Vanadium on the carbon site in 4H-CSi (P6<sub>3</sub>mc) (polytype 4H, cubic-like (k) C position, uncharged, 3 unpaired e⁻, V displaced on relaxation to an interstitial-like position next to the vacated site, 1E20 defects/cm3, directional mean) was studied in HSE06 (partly with r2SCAN force constants) + T-matrix and Boltzmann transport (remark: the same calculation in r2SCAN missed its lab check; leaves out scattering by the defect's spin or reorientation; from a small supercell, whose images affect the defect strongly), where its suppression of the phonon thermal conductivity at 300 K equals 61 % and its defect-induced thermal resistivity at 300 K equals 3.3 m K/kW. Within PBEsol (partly with r2SCAN force constants) + T-matrix and Boltzmann transport, lithium at an interstitial site in cubic diamond (C) (defect charge +1, concentration 1e20 cm⁻³, carrier-phonon scattering not included) (remark: the same calculation in r2SCAN missed its lab check on dopants that give free carriers; from a small supercell, whose images affect the defect strongly) is found to have a suppression of the phonon thermal conductivity at 300 K of 43 % and a defect-induced thermal resistivity at 300 K of 0.32 m K/kW.